formula & case & theory & remark & result \\
\hline
TiN(111), with a full layer of O in the places of the next N, and H on one O in three, carrying the product of O-H* + Ru(tmm)(CO)3 → O-Ru(CO)3(tmm·H)* & reaction Ru(CO)3(tmm·H)* + H2 → RuH(CO)3* + tmm·H2, 0.93 nm² supercell & optB88-vdW//r2SCAN+rVV10 & not checked against measurements; the precursor's own reaction is doubtful; the reference surface relaxed to a lower form & ΔE$_{rxn}$ (separated reactants → separated products) 1.08 eV; E(separated products) − E(separated reactants), with the surface annealed 0.06 eV \\
amorphous HfO$_{2}$ with 6.7 OH per nm² plus the O-MoOF$_{3}$* groups left by O-H* + MoOF$_{4}$ → O-MoOF$_{3}$* + HF & H2 adsorbed, 1.19 nm² supercell & transition-state theory on ωB97M-V//r2SCAN+rVV10 & not checked against measurements; one patch of a glass that a learned potential made; the precursor's own reaction is doubtful & log10[k$_{des}$,mol (s⁻¹)] at 250 °C 13.0; log10[k$_{des}$,mol (s⁻¹)] at 350 °C 13.0; log10[k$_{des}$,mol (s⁻¹)] at 450 °C 13.0 \\
W(110) (clean surface) & reaction WF6 → WF5* + F* at a full inhibitor layer of acetic acid (bound by AcOH → C2H3O2* + ½ H2; 7.4 per nm²), in-plane cell area 1.48 nm², pressure of the gas 10 Pa & transition-state theory on r2SCAN+rVV10 & not checked against measurements; from a constrained structure, not a true saddle; the adsorbed precursor is ionized, so this holds only at about one per cell; the inhibitors move aside, over an unknown barrier; the product can fall back, so it assumes a further step that takes 1 s; the top may be a constrained point on the way into the layer; with estimated vibrations & base-10 logarithm of the per-site net rate in s⁻¹ at 250 °C, assuming no competing reactions -18.5; base-10 logarithm of the per-site net rate in s⁻¹ at 400 °C, assuming no competing reactions -14.5; base-10 logarithm of the per-site net rate in s⁻¹ at 550 °C, assuming no competing reactions -13.2 \\
Cu(111) (clean surface) & reaction [C5H7O2]* + Ru(chd)(CO)3 → [C5H7O2]Ru(chd)(CO)2* + CO (Ru(chd)(CO)3 = tricarbonyl(1,3-cyclohexadiene)ruthenium) at a full inhibitor layer of acetylacetone (enol) (bound by Hacac → C5H7O2* + ½ H2; 2.7 per nm²), less one molecule per cell,, 1.48 nm² supercell & optB88-vdW//r2SCAN+rVV10 & not checked against measurements; from a constrained structure, not a true saddle & saddle-point energy relative to the isolated reactants 0.05 eV; energy barrier with respect to the adsorbed state 1.11 eV \\
Ru(0001) (clean surface) & reaction RuO4 → RuO3* + O* at a full inhibitor layer of octylphosphonic acid (bound by OctPO3H2 → PC8H18O3* + ½ H2; 5.7 per nm²), in-plane cell area 1.57 nm², pressure of the gas 10 Pa & transition-state theory on rev-vdW-DF2//r2SCAN+rVV10 & not checked against measurements; from a constrained structure, not a true saddle; its electronic state is in doubt; the top may be a constrained point on the way into the layer; with estimated vibrations & log10 of the rate constant from the adsorbed state in s⁻¹ at 250 °C -17.6 \\
amorphous SiO2 with 4.1 OH per nm² & reaction O-H* + AlH3(NMe3) → O-AlH2(NMe3)* + H2 (AlH3(NMe3) = trihydrido(trimethylamine)aluminium) at a full inhibitor layer of (dimethylamino)trimethylsilane (bound by SiMe3(NMe2) + H* → SiC3H9* + C2H7N; 2.8 per nm²), 1.45 nm² cell & r2SCAN+rVV10 & one patch of a glass that a learned potential made; the slab has a lower form & reacting H···H separation at the saddle point 1.02 Å; transition-state Al–O distance (reacting atoms) 2.07 Å; transition-state O–H distance (reacting atoms) 1.21 Å; transition-state Al–H distance (reacting atoms) 1.76 Å \\